DFT results

Crystal & Space group & Theory & Result \\
\hline
Sr4Hf3O10 & Cmce & DFT-r2SCAN & hole mass (along b) 4.2 m_e; hole mass (along c) 4.3 m_e; hole mass (along a) 4.7 m_e \\
triclinic CuCoP2O7 & P1 & r2SCAN+U & hole mass (at 9° from [110]) 3.9 m_e; hole mass (at 20° from [1−10]) 10 m_e; hole mass (at 10° from the normal to the ab plane) 19 m_e \\
trigonal Mg2Al2Te2Se3 & P-3m1 & r2SCAN+rVV10 & hole mass (in the ab plane) 1.2 m_e \\
orthorhombic La3BS6 & Cmc21 & DFT-r2SCAN & hole mass (along c) 0.43 m_e; hole mass (along b) 3.2 m_e; hole mass (along a) 4.2 m_e \\
trigonal TlPbRhF6 & P-31c & DFT-r2SCAN & hole mass (in the ab plane) 14 m_e; hole mass (along c) 8.4 m_e \\
rhombohedral KSeH & R3m & r2SCAN+rVV10 & hole mass (in the ab plane) 1.5 m_e; hole mass (along c) 1.6 m_e \\
monoclinic cobalt dioxide & C2/m & r2SCAN+U+rVV10 & hole mass (at 20° from the normal to the ab plane) 1.6 m_e; hole mass (along b) 2.3 m_e; hole mass (at 20° from a) 2.5 m_e \\
rhombohedral FeSiP3O11 & R-3c & r2SCAN+U & hole mass (in the ab plane) 23 m_e; hole mass (along c) 14 m_e \\